DFT results

the thermal ALD cycle Ru(CO)5 → purge → Al(CH3)2Cl → purge → H2 → purge for RuAl on the Al-terminated (100) surface of RuAl (doses: 10 Pa for 2 s then 100 Pa for 10 s then 100 Pa for 10 s, with 5 s purges) was studied in a mean-field microkinetic model on r²SCAN+rVV10//rev-vdW-DF2 (worse than guessing on published processes) (remark: this model missed its lab check; growth from the precursor alone may be false; the model has no sink for the precursor's carbon, so any that stays limits growth; the cycles deposit an excess of the co-reactant's metal, with solid Al2O3 favoured; the co-reactant alone keeps depositing its own metal), where its net Al gain per ALD cycle at a substrate temperature of 300 °C equals 2.0 atoms/nm², its net Ru gain per ALD cycle at a substrate temperature of 300 °C equals 0.00 atoms/nm², its net Al gain per ALD cycle at a substrate temperature of 400 °C equals 140 atoms/nm² and its net Ru gain per ALD cycle at a substrate temperature of 400 °C equals 0.00 atoms/nm².
thermal ALD of Al3Ti on Al-terminated Al3Ti(110) using TiI4 followed by Al(N(CH3)2)3 and then H2 (doses: 10 Pa for 2 s then 100 Pa for 10 s then 100 Pa for 10 s, with 5 s purges) was studied in a mean-field microkinetic model on rev-vdW-DF2 (worse than guessing on published processes) (remark: this model missed its lab check; saturation is unsure, as dense layers rebuild the surface; self-limited growth, off the film's composition, with solid TiC favoured; not yet steady), where its net Al gain per ALD cycle at a substrate temperature of 200 °C equals 0.18 atoms/nm² and its net Ti gain per ALD cycle at a substrate temperature of 200 °C equals 0.28 atoms/nm².
thermal ALD of Al3Sc on Al/Sc-terminated Al3Sc(111) from Sc(Me-amd)Cp2, then AlCl3, then H2 (doses: 10 Pa for 2 s then 100 Pa for 10 s then 100 Pa for 10 s, with 5 s purges, Me-amd: N,N'-dimethylacetamidinate) was studied in a mean-field microkinetic model on r²SCAN+rVV10//rev-vdW-DF2 (worse than guessing on published processes) (remark: this model missed its lab check; the model has no sink for the precursor's carbon, so any that stays limits growth; saturation is unsure, as dense layers rebuild the surface; no growth of Al3Sc, with solid AlN favoured; that may be false, as this functional puts deposition too far uphill; not yet steady), where its net Al gain per ALD cycle at a substrate temperature of 300 °C equals -0.026 atoms/nm² and its net Sc gain per ALD cycle at a substrate temperature of 300 °C equals -0.0085 atoms/nm².
thermal ALD of CuAl2 on Al-terminated θ-CuAl2(001) from [CuI]3, then Al(CH3)3, then H2 (doses: 10 Pa for 2 s then 100 Pa for 10 s then 100 Pa for 10 s, with 5 s purges) was studied in a mean-field microkinetic model on rev-vdW-DF2 (worse than guessing on published processes) (remark: this model missed its lab check; growth from the precursor alone may be false; saturation is unsure, as dense layers rebuild the surface; no growth of CuAl2, with solid C favoured; that may be false, as this functional puts deposition too far uphill; not yet steady; growth may be false, as a reactant would probably just condense), where its net Al gain per ALD cycle at a substrate temperature of 100 °C equals 0.00 atoms/nm² and its net Cu gain per ALD cycle at a substrate temperature of 100 °C equals 0.12 atoms/nm².
three-step thermal ALD of CoAl with CoCl2, AlI3 and H2 pulses, in that order, on CoAl(110) with mixed Al–Co termination (doses: 10 Pa for 2 s then 100 Pa for 10 s then 100 Pa for 10 s, with 5 s purges) was studied in a mean-field microkinetic model on RPBE//rev-vdW-DF2 (worse than guessing on published processes) (remark: this model missed its lab check; growth from the precursor alone may be false; saturation is unsure, as dense layers rebuild the surface; self-limited growth, off the film's composition), where its net Al gain per ALD cycle at a substrate temperature of 100 °C equals 0.00 atoms/nm², its net Co gain per ALD cycle at a substrate temperature of 100 °C equals 0.16 atoms/nm², its net Al gain per ALD cycle at a substrate temperature of 200 °C equals 0.00 atoms/nm², its net Co gain per ALD cycle at a substrate temperature of 200 °C equals 0.27 atoms/nm², its net Al gain per ALD cycle at a substrate temperature of 300 °C equals 0.0094 atoms/nm² and its net Co gain per ALD cycle at a substrate temperature of 300 °C equals 2.2 atoms/nm².
Within a mean-field microkinetic model on RPBE//rev-vdW-DF2 (worse than guessing on published processes), thermal ALD of RhAl on Al/Rh-terminated RhAl(110) from Rh(acac)(CO)2, then AlH(CH3)2 (doses: 10 Pa for 2 s then 100 Pa for 10 s, with 5 s purges, acac: acetylacetonate) (remark: this model missed its lab check; the model has no sink for the precursor's carbon, so any that stays limits growth; saturation is unsure, as dense layers rebuild the surface; no growth of RhAl, with solid Al2O3 favoured; that may be false, as this functional puts deposition too far uphill; not yet steady) is found to have a net Al gain per ALD cycle at a substrate temperature of 300 °C of 0.024 atoms/nm² and a net Rh gain per ALD cycle at a substrate temperature of 300 °C of 0.0089 atoms/nm².
thermal atomic layer deposition of TiAl on the Al-terminated (110) surface of γ-TiAl with a TiI4/AlCl3/H2 pulse sequence (doses: 10 Pa for 2 s then 100 Pa for 10 s then 100 Pa for 10 s, with 5 s purges) was studied in a mean-field microkinetic model on RPBE//rev-vdW-DF2 (worse than guessing on published processes) (remark: this model missed its lab check; saturation is unsure, as dense layers rebuild the surface; etching; that may be false, as this functional puts deposition too far uphill; the amount may depend on the film's assumed reach), where its net Al gain per ALD cycle at a substrate temperature of 300 °C equals -7.5 atoms/nm², its net Ti gain per ALD cycle at a substrate temperature of 300 °C equals -7.5 atoms/nm², its net Al gain per ALD cycle at a substrate temperature of 400 °C equals -7.5 atoms/nm² and its net Ti gain per ALD cycle at a substrate temperature of 400 °C equals -7.5 atoms/nm².
Within a mean-field microkinetic model on r²SCAN+rVV10//rev-vdW-DF2 (worse than guessing on published processes), the thermal ALD cycle TaI5 → purge → AlCl3 → purge → H2 → purge for Al3Ta on the Al-terminated (110) surface of Al3Ta (doses: 10 Pa for 2 s then 100 Pa for 10 s then 100 Pa for 10 s, with 5 s purges) (remark: this model missed its lab check; growth from the precursor alone may be false; saturation is unsure, as dense layers rebuild the surface; no growth of Al3Ta; that may be false, as this functional puts deposition too far uphill) is found to have a net Al gain per ALD cycle at a substrate temperature of 400 °C of 0.00 atoms/nm² and a net Ta gain per ALD cycle at a substrate temperature of 400 °C of 0.00 atoms/nm².